Zr<sub>4</sub>AsTe<sub>3</sub> (P-6m2) was studied in DFT (r2SCAN), where its K<sub>0</sub> equals 104 GPa. TiMnO<sub>4</sub> (Pmmm) was studied in r2SCAN+U, where its K<sub>0</sub> equals 237 GPa. Within DFT (r2SCAN), thortveitite-type In<sub>2</sub>Ge<sub>2</sub>O<sub>7</sub> is found to have a K<sub>0</sub> of 150 GPa. Within r2SCAN+rVV10, ScHfBe4C4 (P-3m1) is found to have a K<sub>0</sub> of 204 GPa. Hg<sub>3</sub>Cs<sub>2</sub>Te<sub>4</sub> (Pbcn) was studied in r2SCAN+rVV10, where its K<sub>0</sub> equals 19 GPa. Ta<sub>5</sub>As<sub>4</sub> (I4/m) was studied in DFT (r2SCAN), where its K<sub>0</sub> equals 138 GPa. BeNi<sub>3</sub> (P4/mmm) (spin-restricted) was studied in DFT (r2SCAN), where its K<sub>0</sub> equals 214 GPa. Mg2RuZn (Fm-3m) was studied in DFT (r2SCAN), where its K<sub>0</sub> equals 97 GPa. Within DFT (r2SCAN), Zr<sub>2</sub>AsPSe<sub>2</sub> (P-4m2) is found to have a K<sub>0</sub> of 104 GPa. Within DFT (PBE), Mo<sub>2</sub>N (Pnnm) is found to have a K<sub>0</sub> of 294 GPa. Measurements on Mo2N (phase not stated) find a bulk modulus of 301 GPa. Within DFT (r2SCAN), CrBO<sub>3</sub> (R-3c) is found to have a K<sub>0</sub> of 213 GPa. Within DFT (PBE), BeB<sub>5</sub>P<sub>3</sub> (P-42m) is found to have a K<sub>0</sub> of 169 GPa.